Simulation summary

Compound, Space group, Theory, Result
KBe4As3, "P4/mmm, #123", GW (G₀W₀@HSE06), calculated Eg 1.28 eV
Ca2FeCo3Si4, C222, PET-OMat-S (machine-learned potential), formation enthalpy -0.59 eV per atom
BaHfIrAl, F-43m, PET-MAD-S 1.6 (machine-learned potential), formation enthalpy 0.09 eV per atom
Ag2TiS3, Cc, PET-OMAD-S (machine-learned potential), B0 35 GPa
YLaAl2Si2, "P-3m1, #164", WC, average volume per atom 21.0 Å^3/atom
NbZn, "P4/mmm, #123", DFT-PBEsol, average volume per atom 15.5 Å^3/atom
Ca2AlO4, "I4/mmm, #139", DFT (LDA), average volume per atom 11.0 Å^3/atom
Nb4Mo3Ni, "Pmmm, #47", DFT-r2SCAN, density 9.221 g/cc; average nearest-neighbour interatomic distance 2.721 angstrom; a-axis length 3.227 angstrom; unit-cell parameter b 4.497 angstrom; c-axis length 8.914 angstrom; mean distance between the nickel site and the 8 closest atoms 2.746 angstrom